Task: estimate the transition-state theory on optB88-vdW//r2SCAN+rVV10 (no better than guessing on published processes) result for the initial uptake of bis(cyclopentadienyl)dimethylhafnium after the inhibitor trimethoxy(propyl)silane (100 Pa; a layer with a one-molecule gap in each cell wherever it stays) on W(110) (bare) against a-Si3N4 terminated by NH2 at 4.3 per nm² and NH at 4.3 per nm² (precursor pressure at the surface 10 Pa) (remark: r2SCAN+rVV10 missed its lab check on sticking probabilities; first steps on ideal surfaces, not a film's selectivity; one patch of a glass that a learned potential made; the slab has a lower form; this approach missed its lab check on selectivity).
Answer: log10 of the uptake rate on W(110) over that on Si3N4 (150 °C) 7.0